{"formula": "amorphous SiO2 surface with OH at an areal density of 4.1 nm⁻²", "case": "C atom (in C2H7OSi; bonded to 3 H and Si; one of 2 alike) of the adsorbed product of the step O-SiMe2(NMe2)* + H2O → O-SiMe2(OH)* + HNMe2 (earlier: SiMe2(NMe2)2 binds at O-H and loses NMe2 as HNMe2), surface concentration Γ = 0.69 nm⁻²", "xc": "HSE06 ΔSCF on r²SCAN+rVV10 geometries", "remark": "not checked against measurements; one small patch, and a learned potential made the glass; the surface is metastable, as it has a lower form; the product may have lower forms", "C 1s core-level shift with respect to C bound to 3 H and Si in gaseous bis(dimethylamino)dimethylsilane [eV]": 0.38}
{"formula": "bare, unpassivated (0001) surface of the α polymorph of Al2O3", "case": "C atom (in C2H7Si; bonded to 3 H and Si; one of 2 alike) of reacted SiHMe3 (split into C2H7Si (on Al and O) and CH3 (on Al)), surface concentration Γ = 0.73 nm⁻²", "xc": "r²SCAN ΔSCF on r²SCAN+rVV10 geometries", "remark": "not checked against measurements; other products may be lower", "core-level C 1s binding-energy shift (relative to C bonded to 3 H and Si in gaseous SiHMe3) [eV]": -0.58, "initial-state part of the C 1s shift (relative to C bonded to 3 H and Si in gaseous SiHMe3) [eV]": 0.42, "final-state (screening) part of the C 1s shift (relative to C bonded to 3 H and Si in gaseous SiHMe3) [eV]": -1.00}
{"formula": "bare Ru(0001)", "case": "C atom (bonded to 3 H and C; C-C 1.53 Å) of intact adsorbed AlEt3, coverage 0.99 per nm²", "xc": "r²SCAN ΔSCF on r²SCAN+rVV10 geometries", "remark": "not checked against measurements; partly dissociated, with a bond stretched by over 18%", "core-level C 1s binding-energy shift (relative to C bonded to 3 H and C in gaseous AlEt3, after adding the adsorbate-free surface's work function) [eV]": -0.90, "initial-state part of the C 1s shift (relative to C bonded to 3 H and C in gaseous AlEt3, after adding the adsorbate-free surface's work function) [eV]": 0.89, "final-state (screening) part of the C 1s shift (relative to C bonded to 3 H and C in gaseous AlEt3, after adding the adsorbate-free surface's work function) [eV]": -1.79}
{"formula": "pristine Mo(110)", "case": "C atom (bonded to H, O and C, and to 2 Mo of the surface) of intact adsorbed butanal, surface concentration Γ = 0.89 nm⁻²", "xc": "RPBE ΔSCF on r²SCAN+rVV10 geometries", "remark": "not checked against measurements", "core-level C 1s binding-energy shift (relative to C bonded to H, O and C in gaseous butanal, after adding the adsorbate-free surface's work function) [eV]": -3.48}
{"formula": "hydroxylated monoclinic HfO2(-111) surface (2.3 terminal OH/nm², 2.3 bridging OH/nm²)", "case": "C atom (in C4H12HfN2; bonded to 3 H and N; one of 4 alike) of the adsorbed product of the step O-H* + O-Hf(NMe2)3* → (O)2Hf(NMe2)2* + HNMe2 (earlier: Hf(NMe2)4 binds at O-H and loses NMe2 as HNMe2), surface concentration Γ = 0.76 nm⁻²", "xc": "r²SCAN ΔSCF on r²SCAN+rVV10 geometries", "remark": "not checked against measurements; the product may have lower forms", "C 1s CLS vs. the C site with one N and 3 H as bonded neighbours in gas-phase TDMAHf [eV]": -0.53, "C 1s core-level shift in the initial-state approximation, referenced to C bonded to 3 H and N in gas-phase Hf[N(CH3)2]4 [eV]": 0.29, "final-state relaxation part of the C 1s chemical shift relative to C bonded to 3 H and one N in an isolated Hf(NMe2)4 molecule [eV]": -0.82}
{"formula": "amorphous Si3N4 with 4.3 NH2 and 4.3 NH per nm²", "case": "C atom (bonded to 3 H and N; C-N 1.48 Å; one of 7 alike) of intact adsorbed Hf(NMe2)4, coverage 0.86 per nm²", "xc": "r²SCAN ΔSCF on r²SCAN+rVV10 geometries", "remark": "not checked against measurements; one small patch, and a learned potential made the glass; the surface is metastable, as it has a lower form; a bond of the surface opens", "C 1s CLS vs. the C site with one N and 3 H as bonded neighbours in gas-phase TDMAHf [eV]": -1.11, "C 1s core-level shift in the initial-state approximation, referenced to C bonded to 3 H and N in gas-phase Hf[N(CH3)2]4 [eV]": 0.07, "final-state relaxation part of the C 1s chemical shift relative to C bonded to 3 H and one N in an isolated Hf(NMe2)4 molecule [eV]": -1.18}
{"formula": "pristine Co(0001)", "case": "C atom (in C5H5; bonded to H and 2 C, and to Co of the surface; one of 5 alike) of reacted MgCp2 (split into C5H5Mg (on Co) and C5H5 (on Co)), surface concentration Γ = 1.19 nm⁻²", "xc": "r²SCAN ΔSCF on r²SCAN+rVV10 geometries", "remark": "not checked against measurements; other products may be lower", "core-level C 1s binding-energy shift (relative to C bonded to H, 2 C and Mg in gaseous MgCp2, after adding the adsorbate-free surface's work function) [eV]": -1.00, "initial-state part of the C 1s shift (relative to C bonded to H, 2 C and Mg in gaseous MgCp2, after adding the adsorbate-free surface's work function) [eV]": 1.91, "final-state (screening) part of the C 1s shift (relative to C bonded to H, 2 C and Mg in gaseous MgCp2, after adding the adsorbate-free surface's work function) [eV]": -2.91}
{"formula": "pristine Ir(111)", "case": "C atom (bonded to H and 2 C, and to Ir of the surface; C-C 1.49 to 1.52 Å, C-surface Ir 2.19 Å) of intact adsorbed RuCp2, surface concentration Γ = 0.98 nm⁻²", "xc": "r²SCAN ΔSCF on r²SCAN+rVV10 geometries", "remark": "not checked against measurements; partly dissociated, with a bond stretched by over 18%; at best metastable, as a reacted form is lower", "work-function-corrected C 1s BE shift (adsorbate-free surface Φ added) relative to C bonded to H, 2 C and Ru in gas-phase Ru(C5H5)2 [eV]": -0.51, "initial-state part of the C 1s shift (relative to C bonded to H, 2 C and Ru in gaseous RuCp2, after adding the adsorbate-free surface's work function) [eV]": 2.22, "final-state (screening) part of the C 1s shift (relative to C bonded to H, 2 C and Ru in gaseous RuCp2, after adding the adsorbate-free surface's work function) [eV]": -2.73}
{"formula": "Si(100)-(2×1), with one H on each dimer atom", "case": "C atom (in C10H14IrO4; bonded to 3 H and C; one of 4 alike) of the adsorbed product of the step Si-H* + Ir(acac)3 → Si-Ir(acac)2* + Hacac, coverage 0.85 per nm²", "xc": "PBEsol ΔSCF on r²SCAN+rVV10 geometries", "remark": "not checked against measurements; the product may have lower forms", "core-level C 1s binding-energy shift (relative to C bonded to 3 H and C in gaseous Ir(acac)3) [eV]": -0.34}